First-principles data

Compound  Case  Functional  Remark  Quadrupole coupling C_Q of ¹⁷O [MHz]  Field-gradient asymmetry η
underdense amorphous InGaZnO₄ of density 4.75 g/cm³  O atom (bonded to 1 In and 2 Ga; 2.91 Å from the defect) at an O vacancy holding one H (charge +1; as H on metal; the missing O was bonded to 3 In; nearest metals In at 2.0 Å, In at 2.2 Å, In at 2.3 Å, Ga at 3.2 Å and Zn at 3.6 Å)  DFT (r2SCAN)  such values missed their lab check; a learned potential made the glass  6.07  0.05